Simulation summary

Crystal  System  Functional  Remark  Result
non-crystalline HfO2 with an areal fluorine density of 6.7 atoms nm⁻²  Mo(CO)6 adsorbed, cell footprint 1.19 nm²  rev-vdW-DF2//r2SCAN+rVV10  not checked against measurements; includes a rearrangement of the surface; one patch of a glass that a learned potential made; the slab has a lower form  molecular adsorption energy (negative if bound) -0.70 eV
disordered RuO2 layer on Ru(0001), with 3.8 OH per nm² (a model of ruthenium's native oxide)  reaction Ru(tmm)(CO)3 → Ru(tmm)(CO)2* + CO (Ru(tmm)(CO)3 = tricarbonyl(trimethylenemethane)ruthenium) at a full inhibitor layer of aniline (bound by aniline + OH* → C6H6N* + H2O; 3.8 per nm²), 1.57 nm² cell, gas at 10 Pa  transition-state theory on r2SCAN+rVV10  not checked against measurements; from a constrained structure, not a true saddle; one patch of a glass that a learned potential made; with estimated vibrations  log10 of the prefactor of the reaction from the adsorbed state in s⁻¹ (250 °C) 12.8
pristine (100) surface of TiN  reaction Co(CO)3(NO) → Co(CO)2(NO)* + CO*, 1.16 nm² surface unit cell, gas-phase pressure of 10 Pa  transition-state theory on r2SCAN+rVV10  this method missed its lab check on sticking probabilities; from a constrained structure, not a true saddle; its electronic state is in doubt; the adsorbed molecule has a nearly broken bond; with estimated vibrations  log10 of the prefactor of the reaction from the adsorbed state in s⁻¹ (250 °C) 14.0; log10 of the rate constant of the reaction from the adsorbed state in s⁻¹ (250 °C) 4.8
Ru (0001), bare  reaction C4H10N* → C4H9N + H* at a full inhibitor layer of butylamine (bound by BuNH2 → C4H10N* + ½ H2; 2.5 per nm²), cell footprint 1.57 nm²  transition-state theory on r2SCAN+rVV10  this method missed its lab check on layers' densities and losses  log10 of the rate constant of desorption of the gaseous product in s⁻¹ (250 °C) 2.8
Si(110):H with one Si–H bond per top-layer atom  reaction Si-H* + HfCp(NMe2)3 → Si-Hf(NMe2)3* + CpH (HfCp(NMe2)3 = (cyclopentadienyl)tris(dimethylamido)hafnium), 1.25 nm² surface unit cell, gas-phase pressure of 10 Pa  transition-state theory on optB88-vdW//r2SCAN+rVV10  r2SCAN+rVV10 missed its lab check on sticking probabilities; with estimated vibrations  log10 of the rate constant of the reaction from the adsorbed state in s⁻¹ (250 °C) -9.1
amorphous MoO3 with 4.1 OH/nm² (model of the native oxide on Mo)  MoO2Cl2 adsorbed on a full inhibitor layer of ethanol (bound by EtOH + OH* → C2H5O* + H2O; 3.4 per nm²), cell footprint 1.46 nm²  optB88-vdW//r2SCAN+rVV10  not checked against measurements; one patch of a glass that a learned potential made  molecular adsorption energy (negative if bound) -0.86 eV
amorphous SiO2 with 4.1×10¹⁴ OH/cm²  reaction O-[C3H9Si]* + Si(NCO)4 → O-Si(NCO)3* + [C3H9Si]NCO at a full inhibitor layer of (dimethylamino)trimethylsilane (bound by SiMe3(NMe2) + H* → SiC3H9* + C2H7N; 2.8 per nm²), less one molecule per cell,, cell footprint 1.45 nm²  ωB97M-V//r2SCAN+rVV10  not checked against measurements; one patch of a glass that a learned potential made; the slab has a lower form  transition-state energy (relative to the separated reactants) 1.41 eV; activation barrier (from the adsorbed state) 2.38 eV; reaction energy (from the separated reactants to the adsorbed products) -0.71 eV; reaction energy (from the separated reactants to the separated products) -0.17 eV
bare WC(0001), W termination  reaction MoO2Cl2 → MoOCl* + O* + Cl* (in which further bonds part too), cell footprint 0.88 nm²  r2SCAN+rVV10  a structure isn't fully relaxed; other bonds change too  Bader charge of the reacting Mo atom at the transition state 0.87 e; Bader charge of the reacting O atom at the transition state -0.97 e
W (110), bare  reaction Hf(NMe2)4 → C8H23HfN4* + H* (by C-H scission; Hf(NMe2)4 = tetrakis(dimethylamido)hafnium) at a full inhibitor layer of 1-hexene (bound by BuCHCH2 → C6H11* + ½ H2; 3.4 per nm²), less one molecule per cell,, cell footprint 1.48 nm²  r2SCAN+rVV10  not checked against measurements  transition-state energy (relative to the separated reactants) -0.02 eV; activation barrier (from the adsorbed state) 0.92 eV; shift of the transition-state energy by the inhibitor (inhibited less uninhibited surface, each at its best site) 3.60 eV; reaction energy (from the separated reactants to the adsorbed products) -0.72 eV
NH2/NH-terminated amorphous Si3N4 (4.3 NH2/nm², 4.3 NH/nm²)  bis(cyclopentadienyl)dihydridomolybdenum adsorbed on a full inhibitor layer of acetic acid (bound by AcOH + NH2* → C2H3O2* + NH3; 4.3 per nm²), cell footprint 1.16 nm²  r2SCAN+rVV10  one patch of a glass that a learned potential made; the slab has a lower form  shortest distance from the molecule's H to an inhibitor's O 2.33 Å; height of the precursor's Mo above the undisturbed layer's top heavy atom 1.6 Å; net Bader charge of the adsorbed molecule 0.01 e
Cu (111), bare  reaction Ru(EtCp)2 → C14H17Ru* + H* (by C-H scission; Ru(EtCp)2 = bis(ethylcyclopentadienyl)ruthenium) at a full inhibitor layer of (dimethylamino)dimethyl(octyl)silane (bound by SiMe2(nOct)(NMe2) → SiC12H28N* + ½ H2; 1.3 per nm²), cell footprint 1.48 nm²  r2SCAN+rVV10  not checked against measurements; the inhibitors move aside, over an unknown barrier  reaction energy (from the separated reactants to the adsorbed products) -0.06 eV
bare cubic TaN(100), distorted  reaction MoO2Cl2 → MoOCl2* + O* at a full inhibitor layer of pyridine (bound by pyridine → C5H4N* + ½ H2; 5.2 per nm²), 1.54 nm² cell  optB88-vdW//r2SCAN+rVV10  not checked against measurements; the adsorbed precursor is ionized, so this holds only at about one per cell; the ideal slab's distortion is peculiar to this cell; the reference layer relaxed to a lower form  activation barrier (from the adsorbed state) 1.78 eV